Simulation summary

With HSE06 with spin–orbit coupling, we obtain for electron carriers in ordered In₀.₇₅Ga₀.₂₅P in P-43m, no. 215 a peak thermoelectric power factor per relaxation time at 300 K of 1.7 ×10¹⁰ W/(m K² s), a peak thermoelectric power factor per relaxation time at 600 K of 7.4 ×10¹⁰ W/(m K² s) and a peak thermoelectric power factor per relaxation time at 900 K of 20 ×10¹⁰ W/(m K² s).
With r2SCAN with spin–orbit coupling, we obtain for holes in TaAs in I41md (remark: The undoped crystal's own electrons and holes change the coefficient by 10 μV/K or more up to 10²⁰ per cm³ at 300 K, up to 10²⁰ at 600 K and up to 10²¹ at 900 K, and the second set's often at heavier doping and lower temperature too. Those values, of which some even have their sign reversed, hang on the overlap, and on giving electrons and holes the same relaxation time. r2SCAN can close a real gap. HSE06 gives these bands no gap) a peak thermoelectric power factor per relaxation time at 300 K of 9.4 ×10¹⁰ W/(m K² s), a peak thermoelectric power factor per relaxation time at 600 K of 22 ×10¹⁰ W/(m K² s) and a peak thermoelectric power factor per relaxation time at 900 K of 34 ×10¹⁰ W/(m K² s).